Task: estimate the rSCAN result for Ni6HfSb [P4/mmm].
Answer: density of states within about 0.2 eV of the Fermi level 0.460 states/eV per atom

Task: estimate the r2SCAN result for CaCu2SiSe3Te [Ama2].
Answer: electron effective mass 0.21 electron masses

Task: estimate the HSE06 result for AgCdGaTe3 [Cc].
Answer: density 5.750 g/cm³, mean distance to the nearest neighbour 2.679 Å, lattice constant a 7.861 Å, lattice constant b 13.47 Å, lattice constant c 7.861 Å and β of the conventional cell 110.9 °

Q: What does r2SCAN give for Ti2Pd2GeSi [Pmc21]?
A: The density is 7.509 g/cm³, the mean distance to the nearest neighbour is 2.490 Å, the lattice constant a is 3.801 Å, the lattice constant b is 7.476 Å, the lattice constant c is 6.370 Å and the mean distance from the Ti site to its 13 nearest neighbours is 2.913 Å.